Calculated properties

spinel Sc2CdS4 by r²SCAN → hole conductivity effective mass (directional harmonic mean) 0.486 m₀
PbBPO5 in P3221 by mBEEF → hole conductivity effective mass (directional harmonic mean) 2.163 m₀